LAK on r²SCAN geometries predicts that an In atom (bonded to 6 O; 2.79 Å from the defect) at interstitial H (charge +1; as a hydroxyl; nearest metals Ga at 2.5 Å, In at 2.6 Å, Ga at 2.6 Å, Ga at 2.7 Å and In at 2.8 Å) in amorphous In-Ga oxide (In:Ga = 1:5) (remark: such values missed their lab check, which had only other elements; a learned potential made the glass) has a quadrupole coupling C_Q of ¹¹⁵In of 138 MHz.
r²SCAN+rVV10 predicts that the etch step (*O)2SiF2 + CF2(g) → (*O)SiF2-CF2-*O (CF2 inserting into the Si-O back bond; once the site has reacted with 1 HF) on a-SiO₂ (4.1 F/nm²) (at a site with one Si that starts bonded to F at 1.56, F at 1.57, O at 1.60 and O at 1.60 Å, whose 1.60 Å bond breaks, 1.45 nm² cell) (remark: one patch of a glass that a learned potential made; one site of one small amorphous model; the surface is metastable, as it has a lower form; charges from the smooth valence density) has a Bader charge of the reacting Si atom at the transition state of 3.25 e, a Bader charge of the reacting O atom at the transition state of -1.43 e and a Bader charge of the reacting C atom at the transition state of 1.18 e.
PBEsol (partly with r²SCAN force constants) + T-matrix predicts that V_Al in α-Al₂O₃ (charge -3) (remark: not checked against measurements; the defect's scattering is probably a little low; a charged defect's resonance can depend on the cell's size; the change in the bonds probably reaches beyond the atoms calculated; a lower structure may have been missed; this charge state may not be the stable one) has a lowest resonant phonon-scattering frequency (sharp or broad, from the scattering phase shifts) of 7.2 THz.
PBEsol predicts that the band of the twist of CH2 bonded to C and N (one mode per cell) at the reacting site after the step Si-H* + Hf(NEtMe)4 → Si-NEtMe* + HfH(NEtMe)3 on H/Si(100)-(2×1) at 1 ML coverage (one H on each dimerized Si) (1.2 nm² cell) (remark: not checked against measurements; the product may have lower forms) has an infrared intensity (per cell, field normal to the surface) of 1.1 km/mol.
r²SCAN on r²SCAN+rVV10 geometries predicts that a C atom (in C12H33HfN4, which has no bond to the surface; bonded to 2 H, N and C; C-N 1.50 Å, C-C 1.51 Å; one of 3 alike) of reacted Hf(NEtMe)4 (turned into C12H33HfN4 (with H from the slab, with no bond to the surface)) on Ru(0001)-(1×1)-H with H in all fcc hollows (coverage 0.63 per nm²) (remark: other products may be lower) has a Bader charge of C (ground state) of 0.33 e and a range of the initial-state C 1s shifts over the like atoms (highest less lowest) of 0.50 eV.
transition-state theory on RPBE//r²SCAN+rVV10 gives the etch step (*N)2(*NH)Si(CF3) + HF(g) → (*N)2(*NH)SiF + CHF3(g) (HF replacing CF3) on β-Si3N4(0001) with 6.0 NH2 and 6.0 NH per nm² (1.50 nm² cell) (remark: r2SCAN+rVV10 missed its lab check on barriers; a higher saddle may lie on the way; a lower path may exist) a log10 of the rate of crossing the barrier in s⁻¹ (from the gas at 1 Torr, per free site, 25 °C) of -27.6, a log10 of the rate of crossing the barrier in s⁻¹ (from the gas at 1 Torr, per free site, 250 °C) of -14.0, a log10 of the rate of crossing the barrier in s⁻¹ (from the gas at 1 Torr, per free site, 600 °C) of -6.7, a log10 of the rate constant of crossing the barrier in s⁻¹ (from the adsorbed state, 25 °C) of -22.7, a log10 of the rate constant of crossing the barrier in s⁻¹ (from the adsorbed state, 250 °C) of -6.8 and a log10 of the rate constant of crossing the barrier in s⁻¹ (from the adsorbed state, 600 °C) of 1.7.
PBEsol on r²SCAN+rVV10 geometries gives an unsupported 8-cation-layer (011) slab cleaved from ferroelectric o-HfO₂ (Pca21) (polar axis c, with 3 HF taken up on each face per 37 Å² cell) (remark: not checked against measurements; includes the effect of the field from its faces' net charge; the bare film is only metastable) an energy change from the bare film (per HF taken up, negative if favorable) of -1.896 eV.
rev-vdW-DF2 predicts that one S atom filling a single Si vacancy 5.1 Å beneath the Si/Ti-terminated (0001) facet of Ti₅Si₃ (remark: this method missed its lab check on pure metals; not fully relaxed) has a substitution energy (S taken from gaseous H2S minus H2, Si returned to solid Si) of -0.90 eV.
HSE06 on r²SCAN geometries predicts that a Zn atom (bonded to 3 O; to 4 O without the defect; 2.28 Å from the defect) at an O vacancy with one H 2.8 Å away (charge -1; as H on metal; the missing O was bonded to 1 Ga and 2 Zn; the metals nearest to the vacant site are Zn at 1.5 Å, Ga at 1.6 Å, Zn at 1.9 Å, Zn at 3.2 Å and Zn at 3.5 Å) in amorphous Ga-Zn-O with Ga:Zn = 1:5 (remark: such values missed their lab check; a learned potential made the glass; metals trap two of the electrons, and in HSE06 such forms are almost never as stable as charge +1) has a quadrupole coupling C_Q of ⁶⁷Zn of 46.5 MHz.
r²SCAN+rVV10 + SOC gives a freestanding hexagonal BN monolayer with one B atom replaced by Si and one H atom adsorbed next to it (remark: the conduction band edge is a weakly bound state; such values missed their lab check) a transition level below conduction band (+1/0) of 6.89 eV.
RPBE//rev-vdW-DF2 predicts that Ir(CH₂CHCH₂)(CO)₃(ads) → Ir(CH₂CHCH)(CO)₃(ads) + H(ads) on Ir(211) at a H precoverage of 5.5 nm⁻² (1.82 nm² cell) (remark: an adsorbed state may be short-lived; it may split as it lands) has an activation barrier from the adsorbed reactant of 0.75 eV.
binary-encounter-Bethe (BEB) theory on G0W0 levels//ωB97X-D3(BJ) predicts that gaseous Mg(OMe)2 (name: dimethoxomagnesium) (remark: this method missed its lab check) has a peak total electron-impact ionization cross section of 12.8 Å².
ωB97X-D3(BJ) gives the transition structure for IrH(SiH₃)₂(CO)₃ formation from IrH(CO)₃ and Si₂H₆ by gas-phase oxidative addition (singlet path) a Si-Si distance (breaking bond) of 2.40 Å, a Si-Si Mayer bond order (breaking bond) of 0.91 and a Ir-Si distance (forming bond) of 2.92 Å.
PBEsol gives the band of the symmetric N-C stretch of CH3 bonded to N (3 modes per cell) at the reacting site after the step O-H* + Hf(NMe2)4 → O-Hf(NMe2)3* + HNMe2 on MgO(111) hydroxylated to 13.1 bridging OH per nm² (0.9 nm² cell) (remark: such values missed their lab check in r2SCAN+rVV10; the product may have lower forms) a harmonic wavenumber (intensity-weighted mean) of 959 cm-1.
RPBE-D3//r²SCAN+rVV10 predicts that EtOH adsorbed on fluorinated bixbyite Y2O3(111), with 9.3 F per nm² (coverage 0.52 per nm², intact) (remark: not checked against measurements; one of several forms of this termination) has an adsorption energy (negative if bound) of -0.81 eV.
BEEF-vdW on rescaled rev-vdW-DF2 geometries gives F diffusion into the Si-terminated ZrSi₂(021) surface (axes c < a < b, the most weakly bound atom of an adsorbed layer of 4.9 F atoms/nm² (3 per cell), with the others left on the surface, from its most stable site on the surface to that up to 2.58 Å deep) (remark: not checked against measurements; the saddle leads to a state with another adatom moved) an overall barrier (without zero-point energy) of 3.67 eV.
r2SCAN predicts that the P–B complex (P_Si–B_Ge) in zinc-blende Si₀.₅Ge₀.₅ (an ordered alloy, charge 0, C3v symmetry, local vibrational mode: the 4th highest of 5, 2-fold degenerate, in a phonon gap) has a share of the mode's kinetic energy (on the defect's P) of 0.14, a share of the mode's kinetic energy (on a Si 2.12 Å from the defect's B, the highest in share of 3 such) of 0.13, a share of the mode's kinetic energy (on a Si 2.12 Å from the defect's B, the 2nd highest in share of 3 such) of 0.13, a share of the mode's kinetic energy (on a Si 2.12 Å from the defect's B, the 3rd highest in share of 3 such) of 0.13 and a share of the mode's kinetic energy (on the defect's B) of 0.12.
r2SCAN predicts that an O atom (bonded to 2 In, 1 Ga and 1 Zn; 3.70 Å from the defect) at interstitial H (charge +1; as a hydroxyl; nearest metals Ga at 2.5 Å, In at 2.6 Å, In at 2.6 Å, In at 2.8 Å and Zn at 3.2 Å) in amorphous indium gallium zinc oxide with an atomic ratio of In:Ga:Zn = 2:3:1 (remark: such values missed their lab check; a learned potential made the glass; includes a lasting rearrangement of the glass) has a quadrupole coupling C_Q of ¹⁷O of 2.06 MHz and a field-gradient asymmetry η of 0.45.
r²SCAN+rVV10 gives a Cl atom (bonded to Al, and to Zn of the surface; Cl-Al 2.38 Å, Cl-surface Zn 2.30 Å) of intact adsorbed AlCl3 on hydroxylated wurtzite ZnO(0001), with 5.6 bridging OH per nm² (coverage 0.92 per nm²) (remark: the slab has an unscreened polarization field; partly dissociated, with a bond stretched by over 18%; at best metastable, as a reacted form is lower; a bond of the surface opens) a height above the adsorbate-free surface's top heavy atom of 1.0 Å.
ωB97M-V/SMD//B3LYP-D4 with no outer waters gives the ligand substitution [Co(H₂O)₆]²⁺ + C₇H₅O₂⁻ ⇄ [Co(C₇H₅O₂)(H₂O)₅]⁺ + H₂O in aqueous medium (ligand, in any protonation state: benzoate) (remark: this method missed its lab check; the method's mean absolute error on like measurements is 9.3 log units) a log10 of the binding constant at 25 °C of 6.4 and a standard Gibbs energy of reaction at 25 °C of -36.6 kJ/mol.
optB88-vdW//rev-vdW-DF2 predicts that the reaction Mo(C6H6)* → Mo(cyclo[CCHCHCHCHCH])* + H* on Si-terminated Mo5Si3(110) (remark: this method puts whole depositions too far uphill) has a reaction energy (each species adsorbed separately) of 0.75 eV.
HSE06 on r²SCAN+rVV10 geometries predicts that La,V-codoped polar orthorhombic HfO₂ (Pca2₁) with 9.38% La and 9.38% V on the cation sites (stress-free, one quasi-random Hf26La3V3O64 cell, lowest unconstrained path found for polarization reversal in 32 formula units) (remark: not checked against measurements; the polar phase is strongly distorted; the path passes a structure below both polar states) has a switching barrier of 23.5 meV per formula unit.
PW6B95-D3(BJ)//ωB97X-D3(BJ) predicts that the addition WOF₄(g) + H₂S(g) → W(OH)(SH)F₄(g) (remark: not checked against measurements) has an activation enthalpy at 298 K (from separated reactants, singlet path) of 103.3 kJ/mol.
r²SCAN on HSE06 geometries predicts that interstitial Rh in wurtzite GaN (P63mc) (charge +1, spin 1, about C3v symmetry, nucleus: N with 4 Ga at 1.94 to 2.05 Å and 1 Rh at 2.42 Å, 2.42 Å from the atom with the most spin, mean of 3 alike) (remark: in a test radical the isotropic part was over 25% off the all-electron value) has an isotropic ¹⁴N hyperfine coupling a of 20.5 MHz and an axial ¹⁴N hyperfine coupling b (A∥ = a + 2b) of 2.43 MHz.